compound; system; method; remark; optical level for charge +1 to 0, above the valence-band maximum of monoclinic HfO2 [eV]; reorganization energy in the final charge state, q = +1 → 0 [eV]; optical level for charge 0 to +1, above the valence-band maximum of monoclinic HfO2 [eV]; reorganization energy in the final charge state, q = 0 → +1 [eV]; total mass-weighted displacement, +1/0 [amu^½ Å]
V_O near the interface of m-HfO2 (001) over amorphous SiO2; 5.9 Å into monoclinic HfO2 from interface 1, site bonded to 3 Hf; HSE06; "one site in one model; this method missed its lab check"; 5.10; 1.05; 2.89; 1.16; 4.1